Relaxed structures from a DFT study of Al(C2H5)3 adsorbed on Al-terminated RuAl(100) precovered with 2.5 Me-amd per nm²

They can include metastable forms and reference structures, such as a clean host or a free molecule. Learned potentials proposed many of the starting structures, and made any amorphous part.

A slab (Al73C22H51N8Ru54), relaxed in rev-vdW-DF2 with the first 72 atoms held:
208
Lattice="12.6974 0 0 0 12.6974 0 0 0 30" pbc="T T F"
Al 0 0 6
Al 4.233 0 6
Al 8.465 0 6
Al 2.116 2.116 6
Al 6.349 2.116 6
Al 10.581 2.116 6
Al 0 4.233 6
Al 4.233 4.233 6
Al 8.465 4.233 6
Al 2.116 6.349 6
Al 6.349 6.349 6
Al 10.581 6.349 6
Al 0 8.465 6
Al 4.233 8.465 6
Al 8.465 8.465 6
Al 2.116 10.581 6
Al 6.349 10.581 6
Al 10.581 10.581 6
Ru 2.116 0 7.496
Ru 6.349 0 7.496
Ru 10.581 0 7.496
Ru 0 2.116 7.496
Ru 4.233 2.116 7.496
Ru 8.465 2.116 7.496
Ru 2.116 4.233 7.496
Ru 6.349 4.233 7.496
Ru 10.581 4.233 7.496
Ru 0 6.349 7.496
Ru 4.233 6.349 7.496
Ru 8.465 6.349 7.496
Ru 2.116 8.465 7.496
Ru 6.349 8.465 7.496
Ru 10.581 8.465 7.496
Ru 0 10.581 7.496
Ru 4.233 10.581 7.496
Ru 8.465 10.581 7.496
Al 0 0 8.993
Al 4.233 0 8.993
Al 8.465 0 8.993
Al 2.116 2.116 8.993
Al 6.349 2.116 8.993
Al 10.581 2.116 8.993
Al 0 4.233 8.993
Al 4.233 4.233 8.993
Al 8.465 4.233 8.993
Al 2.116 6.349 8.993
Al 6.349 6.349 8.993
Al 10.581 6.349 8.993
Al 0 8.465 8.993
Al 4.233 8.465 8.993
Al 8.465 8.465 8.993
Al 2.116 10.581 8.993
Al 6.349 10.581 8.993
Al 10.581 10.581 8.993
Ru 2.116 0 10.489
Ru 6.349 0 10.489
Ru 10.581 0 10.489
Ru 0 2.116 10.489
Ru 4.233 2.116 10.489
Ru 8.465 2.116 10.489
Ru 2.116 4.233 10.489
Ru 6.349 4.233 10.489
Ru 10.581 4.233 10.489
Ru 0 6.349 10.489
Ru 4.233 6.349 10.489
Ru 8.465 6.349 10.489
Ru 2.116 8.465 10.489
Ru 6.349 8.465 10.489
Ru 10.581 8.465 10.489
Ru 0 10.581 10.489
Ru 4.233 10.581 10.489
Ru 8.465 10.581 10.489
Al 4.24 0.004 11.943
Al 4.227 4.229 11.95
Al 4.234 8.46 11.943
Al 2.119 10.575 11.947
Al 2.12 2.13 11.965
Al 6.346 2.132 11.977
Al 10.576 2.111 11.955
Al 8.463 4.214 11.968
Al 12.696 4.255 11.983
Al 2.095 6.336 12.001
Al 6.353 6.37 11.963
Al 10.6 6.351 11.969
Al 8.461 8.449 11.97
Al 12.691 8.445 11.978
Al 6.359 10.597 11.965
Al 10.575 10.589 11.953
Al 8.478 12.68 11.985
Al 12.684 12.696 11.955
Ru 2.104 0.017 13.485
Ru 6.372 0.028 13.514
Ru 0.016 2.077 13.499
Ru 4.225 2.111 13.514
Ru 8.447 2.084 13.528
Ru 2.111 4.219 13.546
Ru 10.547 4.232 13.502
Ru 6.376 4.268 13.507
Ru 8.42 6.319 13.525
Ru 4.27 6.35 13.505
Ru 2.111 8.45 13.515
Ru 6.374 8.5 13.528
Ru 10.551 8.466 13.503
Ru 0.005 10.624 13.514
Ru 4.267 10.583 13.484
Ru 8.436 10.551 13.524
Ru 10.588 -0.001 13.555
Ru 0.024 6.346 13.855
Al 10.575 2.123 14.727
Al 4.262 4.221 14.7
Al 10.469 6.351 14.738
Al 4.258 8.475 14.703
Al 2.149 10.591 14.715
Al 10.552 10.578 14.72
Al 4.23 12.692 14.701
Al 12.67 4.103 14.776
Al 12.674 8.582 14.773
Al 2.103 2.086 14.932
Al 6.352 2.165 14.892
Al 2.286 6.339 14.917
Al 6.365 6.409 14.947
Al 8.432 8.423 14.944
Al 6.37 10.65 14.938
Al 8.445 12.64 14.94
Al 0.046 0.035 14.953
Al 8.42 4.164 14.955
Al 0.251 6.279 16.528
N 6.447 2.354 16.84
N 0.421 0.086 16.903
N 1.904 1.911 16.902
N 8.2 3.905 16.918
N 6.51 6.657 16.907
N 8.236 8.251 16.907
N 6.415 11.003 16.892
N 8.333 12.349 16.906
H 10.175 0.634 17
H 4.579 1.442 16.951
H 11.327 4.314 17.042
H 3.132 5.701 17.046
H 4.471 10.252 16.964
H 12.147 10.937 16.979
H 3.353 3.404 17.074
H 0.215 3.617 17.098
H 5.323 4.952 17.105
H 3.875 7.971 17.108
H 11.997 8.713 17.088
H 9.929 9.455 17.08
H 9.476 5.539 17.185
C 2.324 6.438 17.178
H 2.254 8.633 17.342
C 12.346 4.519 17.408
C 7.354 3.057 17.527
C 1.181 0.984 17.552
C 5.471 1.571 17.583
C 7.319 7.515 17.551
C 2.908 7.787 17.611
C 12.131 7.756 17.634
C 7.371 11.676 17.555
C 9.413 0.244 17.692
C 2.607 2.905 17.712
C 5.7 5.771 17.738
H 11.094 7.365 17.668
C 9.134 9.056 17.727
C 5.282 10.499 17.665
C 12.669 11.618 17.667
H 5.837 0.566 17.819
C 9.007 4.748 17.792
H 1.785 6.005 18.045
H 1.936 3.688 18.093
H 0.817 11.052 18.1
H 4.835 6.275 18.197
H 5.519 9.585 18.237
H 8.631 9.914 18.189
H 9.079 1.078 18.33
H 9.808 4.19 18.301
H 9.918 12.198 18.331
H 4.877 11.25 18.369
H 5.15 2.063 18.513
H 6.285 5.31 18.547
H 9.621 8.472 18.523
H 11.969 11.865 18.482
H 3.142 2.467 18.565
H 8.405 5.247 18.565
H 3.106 7.841 18.699
C 12.299 4.537 18.948
C 7.417 2.895 19.037
C 1.257 0.943 19.065
C 7.193 7.652 19.058
C 12.591 8.096 19.058
H 0.819 8.691 19.051
C 7.339 11.671 19.078
H 7.168 1.87 19.33
H 11.603 5.308 19.314
H 2.212 0.496 19.393
H 8.414 3.124 19.428
H 11.965 3.57 19.372
H 0.582 4.76 19.404
H 6.171 7.449 19.396
H 7.47 8.657 19.39
H 0.448 0.355 19.506
H 1.207 1.954 19.487
H 6.944 10.726 19.466
H 8.33 11.833 19.512
H 6.681 12.464 19.467
H 6.702 3.559 19.551
H 7.862 6.951 19.586
H 11.837 8.691 19.61
H 0.099 7.2 19.663

A slab (Al73C22H51N8Ru54), relaxed in rev-vdW-DF2 with the first 72 atoms held:
208
Lattice="12.6974 0 0 0 12.6974 0 0 0 30" pbc="T T F"
Al 0 0 6
Al 4.233 0 6
Al 8.465 0 6
Al 2.116 2.116 6
Al 6.349 2.116 6
Al 10.581 2.116 6
Al 0 4.233 6
Al 4.233 4.233 6
Al 8.465 4.233 6
Al 2.116 6.349 6
Al 6.349 6.349 6
Al 10.581 6.349 6
Al 0 8.465 6
Al 4.233 8.465 6
Al 8.465 8.465 6
Al 2.116 10.581 6
Al 6.349 10.581 6
Al 10.581 10.581 6
Ru 2.116 0 7.496
Ru 6.349 0 7.496
Ru 10.581 0 7.496
Ru 0 2.116 7.496
Ru 4.233 2.116 7.496
Ru 8.465 2.116 7.496
Ru 2.116 4.233 7.496
Ru 6.349 4.233 7.496
Ru 10.581 4.233 7.496
Ru 0 6.349 7.496
Ru 4.233 6.349 7.496
Ru 8.465 6.349 7.496
Ru 2.116 8.465 7.496
Ru 6.349 8.465 7.496
Ru 10.581 8.465 7.496
Ru 0 10.581 7.496
Ru 4.233 10.581 7.496
Ru 8.465 10.581 7.496
Al 0 0 8.993
Al 4.233 0 8.993
Al 8.465 0 8.993
Al 2.116 2.116 8.993
Al 6.349 2.116 8.993
Al 10.581 2.116 8.993
Al 0 4.233 8.993
Al 4.233 4.233 8.993
Al 8.465 4.233 8.993
Al 2.116 6.349 8.993
Al 6.349 6.349 8.993
Al 10.581 6.349 8.993
Al 0 8.465 8.993
Al 4.233 8.465 8.993
Al 8.465 8.465 8.993
Al 2.116 10.581 8.993
Al 6.349 10.581 8.993
Al 10.581 10.581 8.993
Ru 2.116 0 10.489
Ru 6.349 0 10.489
Ru 10.581 0 10.489
Ru 0 2.116 10.489
Ru 4.233 2.116 10.489
Ru 8.465 2.116 10.489
Ru 2.116 4.233 10.489
Ru 6.349 4.233 10.489
Ru 10.581 4.233 10.489
Ru 0 6.349 10.489
Ru 4.233 6.349 10.489
Ru 8.465 6.349 10.489
Ru 2.116 8.465 10.489
Ru 6.349 8.465 10.489
Ru 10.581 8.465 10.489
Ru 0 10.581 10.489
Ru 4.233 10.581 10.489
Ru 8.465 10.581 10.489
Al 4.24 0.004 11.944
Al 4.233 8.46 11.943
Al 2.121 10.574 11.947
Al 2.122 2.13 11.966
Al 6.346 2.133 11.978
Al 10.575 2.111 11.955
Al 4.228 4.227 11.951
Al 8.462 4.213 11.968
Al -0.001 4.255 11.984
Al 2.095 6.335 12.001
Al 10.601 6.35 11.968
Al 6.351 6.37 11.963
Al 12.692 8.445 11.976
Al 8.461 8.45 11.969
Al 6.358 10.599 11.965
Al 10.575 10.589 11.951
Al 8.477 12.682 11.985
Al 12.685 12.695 11.954
Ru 2.105 0.015 13.484
Ru 6.372 0.031 13.517
Ru 0.016 2.076 13.499
Ru 4.227 2.11 13.521
Ru 8.447 2.087 13.529
Ru 2.111 4.216 13.548
Ru 10.548 4.231 13.501
Ru 6.376 4.266 13.51
Ru 4.269 6.349 13.505
Ru 8.42 6.319 13.518
Ru 2.111 8.449 13.516
Ru 6.373 8.502 13.525
Ru 10.554 8.466 13.499
Ru 0.007 10.622 13.512
Ru 4.27 10.583 13.487
Ru 8.437 10.553 13.522
Ru 10.589 -0.001 13.551
Ru 0.023 6.344 13.856
Al 10.575 2.121 14.727
Al 4.262 4.221 14.703
Al 10.468 6.351 14.736
Al 4.257 8.472 14.701
Al 2.151 10.589 14.716
Al 10.553 10.577 14.717
Al 4.231 12.69 14.706
Al 12.671 4.1 14.777
Al 12.674 8.581 14.771
Al 0.045 0.03 14.949
Al 2.101 2.082 14.933
Al 6.356 2.166 14.905
Al 2.284 6.336 14.92
Al 6.367 6.411 14.943
Al 8.434 8.422 14.931
Al 6.375 10.654 14.944
Al 8.449 12.643 14.935
Al 8.424 4.17 14.953
Al 0.244 6.267 16.532
N 0.405 0.078 16.899
N 1.892 1.899 16.903
N 6.466 2.367 16.856
N 8.21 3.931 16.917
N 6.509 6.673 16.901
N 8.245 8.252 16.887
N 6.418 11.021 16.901
N 8.333 12.37 16.898
H 10.277 0.426 17.007
H 4.628 1.394 16.976
H 11.319 4.298 17.039
H 3.127 5.687 17.049
H 4.619 9.976 16.985
H 12.163 10.913 16.971
H 3.362 3.37 17.083
H 0.203 3.594 17.09
H 5.328 4.965 17.114
H 3.867 7.953 17.119
H 12.003 8.691 17.113
H 9.981 9.39 17.051
H 9.481 5.572 17.172
C 2.318 6.423 17.181
H 2.247 8.618 17.346
C 12.34 4.498 17.401
C 7.369 3.087 17.534
C 7.317 7.537 17.537
C 1.156 0.982 17.55
C 5.487 1.616 17.628
C 2.898 7.772 17.619
C 7.351 11.735 17.555
C 9.422 0.255 17.679
C 2.598 2.89 17.713
C 5.698 5.794 17.738
H 11.089 7.35 17.7
C 12.13 7.732 17.658
C 9.146 9.07 17.69
C 5.29 10.508 17.673
C 12.645 11.615 17.667
C 9.01 4.787 17.785
H 5.877 0.657 17.987
H 1.777 5.987 18.046
H 9.156 1.23 18.124
H 1.933 3.687 18.076
H 8.663 9.979 18.065
H 0.786 11.072 18.141
H 4.684 11.317 18.129
H 4.83 6.299 18.188
H 9.806 4.238 18.309
H 5.111 2.184 18.491
H 8.399 5.295 18.547
H 9.58 8.521 18.541
H 5.585 9.807 18.471
H 11.91 11.863 18.45
H 9.767 12.283 18.485
H 3.11 2.451 18.579
H 6.282 5.347 18.556
H 3.09 7.826 18.707
C 12.298 4.516 18.942
C 7.437 2.948 19.046
C 7.178 7.707 19.039
C 1.198 0.954 19.065
C 12.601 8.068 19.08
H 0.821 8.675 19.066
C 7.295 11.809 19.077
H 11.612 5.295 19.31
H 7.436 8.726 19.344
H 2.121 0.461 19.421
H 7.109 1.956 19.367
H 8.455 3.109 19.418
H 11.955 3.553 19.366
H 0.585 4.728 19.395
H 6.154 7.501 19.372
H 6.262 11.845 19.441
H 0.35 0.41 19.489
H 1.188 1.969 19.478
H 7.762 10.926 19.542
H 7.823 12.687 19.459
H 6.787 3.68 19.555
H 7.851 7.03 19.591
H 11.845 8.65 19.642
H 0.127 7.171 19.677

A slab (Al73C22H51N8Ru54), relaxed in rev-vdW-DF2 with the first 72 atoms held:
208
Lattice="12.6974 0 0 0 12.6974 0 0 0 30" pbc="T T F"
Al 0 0 6
Al 4.233 0 6
Al 8.465 0 6
Al 2.116 2.116 6
Al 6.349 2.116 6
Al 10.581 2.116 6
Al 0 4.233 6
Al 4.233 4.233 6
Al 8.465 4.233 6
Al 2.116 6.349 6
Al 6.349 6.349 6
Al 10.581 6.349 6
Al 0 8.465 6
Al 4.233 8.465 6
Al 8.465 8.465 6
Al 2.116 10.581 6
Al 6.349 10.581 6
Al 10.581 10.581 6
Ru 2.116 0 7.496
Ru 6.349 0 7.496
Ru 10.581 0 7.496
Ru 0 2.116 7.496
Ru 4.233 2.116 7.496
Ru 8.465 2.116 7.496
Ru 2.116 4.233 7.496
Ru 6.349 4.233 7.496
Ru 10.581 4.233 7.496
Ru 0 6.349 7.496
Ru 4.233 6.349 7.496
Ru 8.465 6.349 7.496
Ru 2.116 8.465 7.496
Ru 6.349 8.465 7.496
Ru 10.581 8.465 7.496
Ru 0 10.581 7.496
Ru 4.233 10.581 7.496
Ru 8.465 10.581 7.496
Al 0 0 8.993
Al 4.233 0 8.993
Al 8.465 0 8.993
Al 2.116 2.116 8.993
Al 6.349 2.116 8.993
Al 10.581 2.116 8.993
Al 0 4.233 8.993
Al 4.233 4.233 8.993
Al 8.465 4.233 8.993
Al 2.116 6.349 8.993
Al 6.349 6.349 8.993
Al 10.581 6.349 8.993
Al 0 8.465 8.993
Al 4.233 8.465 8.993
Al 8.465 8.465 8.993
Al 2.116 10.581 8.993
Al 6.349 10.581 8.993
Al 10.581 10.581 8.993
Ru 2.116 0 10.489
Ru 6.349 0 10.489
Ru 10.581 0 10.489
Ru 0 2.116 10.489
Ru 4.233 2.116 10.489
Ru 8.465 2.116 10.489
Ru 2.116 4.233 10.489
Ru 6.349 4.233 10.489
Ru 10.581 4.233 10.489
Ru 0 6.349 10.489
Ru 4.233 6.349 10.489
Ru 8.465 6.349 10.489
Ru 2.116 8.465 10.489
Ru 6.349 8.465 10.489
Ru 10.581 8.465 10.489
Ru 0 10.581 10.489
Ru 4.233 10.581 10.489
Ru 8.465 10.581 10.489
Al 12.685 0.007 11.941
Al 0 4.223 11.949
Al 10.578 6.333 11.943
Al 6.339 6.359 11.945
Al 10.576 10.586 11.948
Al 8.437 0.008 11.987
Al 2.128 2.13 11.973
Al 6.346 2.1 11.972
Al 10.586 2.105 11.98
Al 4.218 4.223 11.96
Al 8.478 4.242 11.961
Al 2.127 6.361 11.989
Al 0.03 8.465 11.957
Al 4.218 8.467 11.996
Al 8.461 8.475 11.956
Al 2.121 10.548 11.97
Al 6.346 10.605 11.969
Al 4.256 12.694 11.979
Ru 6.368 4.222 13.443
Ru 2.124 0.029 13.452
Ru 0 2.105 13.538
Ru 8.457 2.125 13.505
Ru 10.557 4.193 13.527
Ru 0.021 6.349 13.471
Ru 4.203 6.355 13.533
Ru 8.471 6.375 13.526
Ru 6.4 8.466 13.522
Ru 10.554 8.484 13.47
Ru 4.229 10.585 13.534
Ru 8.489 10.605 13.511
Ru 12.672 10.571 13.484
Ru 10.558 12.675 13.501
Ru 6.326 0.073 13.624
Ru 4.262 2.084 13.573
Ru 2.116 4.19 13.551
Ru 2.138 8.431 13.886
Al 4.27 4.222 14.728
Al 12.663 4.223 14.709
Al 6.348 6.309 14.704
Al 10.6 6.354 14.689
Al 12.579 8.461 14.745
Al 6.377 10.61 14.71
Al 2.08 10.692 14.739
Al 12.694 12.683 14.704
Al 8.479 0.039 14.919
Al 10.529 2.042 14.924
Al 2.15 2.062 14.948
Al 8.454 4.234 14.872
Al 2.059 6.181 14.941
Al 4.398 8.464 14.864
Al 8.524 8.528 14.941
Al 10.56 10.576 14.919
Al 6.423 2.236 15.003
Al 4.161 12.682 14.958
Al 2.361 8.221 16.521
N 8.332 4.294 16.814
N 8.584 0.246 16.871
N 2.266 1.777 16.911
N 10.34 1.792 16.873
N 6.532 2.823 16.942
H 5.212 8.656 16.909
N 8.796 8.725 16.895
N 10.473 10.367 16.876
N 3.605 12.556 16.883
H 12.175 2.724 17.021
H 10.356 4.706 17.03
H 12.517 5.31 17.021
H 4.904 10.936 17.023
H 11.57 12.136 17.001
H 1.363 3.634 17.131
H 7.226 7.373 17.091
H 7.339 11.285 17.061
H 4.98 1.489 17.249
H 2.33 5.34 17.18
H 5.024 6.088 17.207
C 1.774 6.287 17.253
H 9.324 6.102 17.366
C 4.319 8.167 17.357
C 2.798 0.711 17.53
C 9.379 1.105 17.512
C 7.338 3.735 17.508
C 9.404 5.009 17.492
H 0.207 9.146 17.502
C 9.695 9.498 17.532
H 1.405 10.408 17.518
H 12.407 6.952 17.628
C 11.414 2.32 17.698
C 0.324 6.036 17.679
C 7.809 8.052 17.729
C 11.241 11.326 17.671
C 4.221 11.496 17.675
C 7.669 12.143 17.669
C 5.452 2.32 17.776
C 1.839 2.878 17.765
C 1.263 9.339 17.777
H 6.768 0.004 17.97
H 4.672 3.081 17.968
C 4.791 6.845 17.98
H 2.271 6.747 18.126
H 3.485 10.778 18.063
H 12.137 10.892 18.136
H 7.1 8.77 18.186
H 4.08 8.868 18.177
H 11.898 1.522 18.296
H 2.701 3.362 18.263
H 11.118 3.127 18.39
H 8.241 7.446 18.543
H 10.626 11.788 18.455
H 4.802 11.891 18.529
H 1.122 2.599 18.551
H 9.473 4.78 18.567
H 4.033 6.396 18.638
H 5.691 6.978 18.601
H 8.146 11.733 18.576
H 0.256 5.643 18.712
H 5.803 1.95 18.758
C 7.054 4.184 18.927
C 2.509 0.5 19.001
C 9.206 1.31 19.005
H 5.98 4.39 19.04
C 9.833 9.345 19.033
H 1.489 0.82 19.249
H 7.592 5.103 19.175
H 8.159 1.174 19.299
H 9.518 2.319 19.297
H 9.921 8.278 19.287
C 1.435 9.139 19.288
H 2.612 12.147 19.29
H 10.72 9.851 19.421
H 9.81 0.602 19.598
H 3.199 1.09 19.63
H 1.18 8.109 19.59
H 2.474 9.313 19.616
H 8.95 9.728 19.57
H 7.313 3.417 19.673
H 0.796 9.813 19.89

A slab (Al73C22H51N8Ru54), relaxed in rev-vdW-DF2 with the first 72 atoms held:
208
Lattice="12.6974 0 0 0 12.6974 0 0 0 30" pbc="T T F"
Al 0 0 6
Al 4.233 0 6
Al 8.465 0 6
Al 2.116 2.116 6
Al 6.349 2.116 6
Al 10.581 2.116 6
Al 0 4.233 6
Al 4.233 4.233 6
Al 8.465 4.233 6
Al 2.116 6.349 6
Al 6.349 6.349 6
Al 10.581 6.349 6
Al 0 8.465 6
Al 4.233 8.465 6
Al 8.465 8.465 6
Al 2.116 10.581 6
Al 6.349 10.581 6
Al 10.581 10.581 6
Ru 2.116 0 7.496
Ru 6.349 0 7.496
Ru 10.581 0 7.496
Ru 0 2.116 7.496
Ru 4.233 2.116 7.496
Ru 8.465 2.116 7.496
Ru 2.116 4.233 7.496
Ru 6.349 4.233 7.496
Ru 10.581 4.233 7.496
Ru 0 6.349 7.496
Ru 4.233 6.349 7.496
Ru 8.465 6.349 7.496
Ru 2.116 8.465 7.496
Ru 6.349 8.465 7.496
Ru 10.581 8.465 7.496
Ru 0 10.581 7.496
Ru 4.233 10.581 7.496
Ru 8.465 10.581 7.496
Al 0 0 8.993
Al 4.233 0 8.993
Al 8.465 0 8.993
Al 2.116 2.116 8.993
Al 6.349 2.116 8.993
Al 10.581 2.116 8.993
Al 0 4.233 8.993
Al 4.233 4.233 8.993
Al 8.465 4.233 8.993
Al 2.116 6.349 8.993
Al 6.349 6.349 8.993
Al 10.581 6.349 8.993
Al 0 8.465 8.993
Al 4.233 8.465 8.993
Al 8.465 8.465 8.993
Al 2.116 10.581 8.993
Al 6.349 10.581 8.993
Al 10.581 10.581 8.993
Ru 2.116 0 10.489
Ru 6.349 0 10.489
Ru 10.581 0 10.489
Ru 0 2.116 10.489
Ru 4.233 2.116 10.489
Ru 8.465 2.116 10.489
Ru 2.116 4.233 10.489
Ru 6.349 4.233 10.489
Ru 10.581 4.233 10.489
Ru 0 6.349 10.489
Ru 4.233 6.349 10.489
Ru 8.465 6.349 10.489
Ru 2.116 8.465 10.489
Ru 6.349 8.465 10.489
Ru 10.581 8.465 10.489
Ru 0 10.581 10.489
Ru 4.233 10.581 10.489
Ru 8.465 10.581 10.489
Al 2.117 2.116 11.946
Al 8.464 8.465 11.945
Al 8.463 0.011 11.959
Al 6.364 2.104 11.984
Al 10.567 2.127 11.983
Al 4.231 4.244 11.961
Al 8.467 4.221 11.959
Al 12.687 4.234 11.964
Al 6.35 6.336 11.96
Al 10.591 6.346 11.963
Al 2.115 6.359 11.958
Al 0.015 8.454 11.981
Al 4.218 8.476 11.982
Al 2.118 10.571 11.958
Al 6.339 10.583 11.964
Al 10.579 10.594 11.96
Al 0.002 12.687 11.96
Al 4.242 12.696 11.964
Ru 2.149 0.004 13.504
Ru 10.587 0.032 13.54
Ru 4.247 2.108 13.502
Ru 12.685 2.125 13.501
Ru 2.084 4.229 13.504
Ru 6.344 4.201 13.54
Ru 10.599 4.251 13.535
Ru 12.679 6.328 13.533
Ru 4.238 6.379 13.539
Ru 8.495 6.352 13.502
Ru 6.334 8.472 13.5
Ru 10.593 8.457 13.497
Ru 4.251 10.602 13.535
Ru 8.432 10.578 13.504
Ru 12.692 10.552 13.537
Ru 6.331 12.676 13.535
Ru 8.466 2.116 13.573
Ru 2.117 8.465 13.57
Al 0.027 0.001 14.74
Al 2.117 2.116 14.733
Al 4.206 4.231 14.741
Al 8.483 4.243 14.733
Al 2.098 6.338 14.731
Al 6.374 6.349 14.74
Al 8.464 8.465 14.73
Al 2.133 10.591 14.731
Al 10.554 10.58 14.739
Al 8.448 12.687 14.733
Al 4.269 0.032 14.939
Al 6.322 2.056 14.944
Al 10.613 2.176 14.945
Al 12.662 4.204 14.937
Al 10.614 6.378 14.93
Al 12.669 8.406 14.93
Al 4.259 8.523 14.943
Al 6.311 10.547 14.938
N 4.378 0.303 16.892
N 6.049 1.954 16.903
N 10.917 2.261 16.903
N 12.553 3.945 16.893
N 10.701 6.671 16.886
N 12.364 8.331 16.885
N 4.534 8.618 16.902
N 6.205 10.267 16.891
H 9.278 0.99 17.134
H 7.747 3.145 17.121
H 9.654 4.886 17.138
H 0.898 5.739 17.103
H 2.841 7.42 17.123
H 1.35 9.539 17.132
H 3.285 11.237 17.106
H 7.306 12.026 17.11
C 5.108 1.23 17.531
C 11.852 2.996 17.529
C 11.402 7.63 17.504
C 5.48 9.336 17.529
C 10.168 1.298 17.706
C 6.861 2.862 17.712
C 0.699 4.83 17.695
C 9.836 5.817 17.698
C 3.729 7.704 17.71
C 0.435 9.279 17.688
C 7.079 11.118 17.694
C 3.511 12.141 17.695
H 10.746 0.378 17.92
H 1.678 4.379 17.95
H 8.851 6.276 17.908
H 12.591 10.227 17.873
H 8.043 10.632 17.94
H 2.546 12.621 17.95
H 6.331 3.798 17.971
H 4.263 6.767 17.962
H 7.226 2.392 18.641
H 0.208 5.157 18.628
H 3.368 8.167 18.645
H 6.605 11.451 18.632
H 3.992 11.803 18.628
H 9.813 1.72 18.662
H 10.304 5.528 18.656
H 0.752 8.854 18.657
C 11.065 7.983 18.94
C 4.844 1.492 19.001
C 12.142 2.714 18.99
C 5.755 9.06 18.994
H 11.119 9.079 19.052
H 12.061 1.641 19.201
H 5.008 2.549 19.243
H 10.05 7.671 19.209
H 5.617 7.996 19.221
H 3.812 1.24 19.269
H 0.454 3.036 19.266
H 6.781 9.334 19.266
H 5.512 0.899 19.648
H 9.352 11.927 19.637
H 11.429 3.232 19.656
H 11.768 7.533 19.659
H 5.074 9.627 19.652
H 12.387 11.818 19.666
H 1.74 10.41 20.203
H 2.088 12.123 20.488
C 12.656 11.589 20.715
C 9.04 11.879 20.692
H 7.947 12.03 20.712
H 8.975 9.703 20.828
C 1.461 11.28 20.82
H 9.495 0.048 21.197
C 9.463 10.553 21.345
H 12.429 12.526 21.262
Al 11.413 10.222 21.425
H 0.248 8.209 21.806
H 10.61 7.137 21.931
H 1.757 11.042 21.854
C 12.127 8.657 22.4
H 9.074 10.498 22.38
C 11.109 7.579 22.808
H 12.636 9.047 23.304
H 11.572 6.75 23.367
H 10.313 7.995 23.445
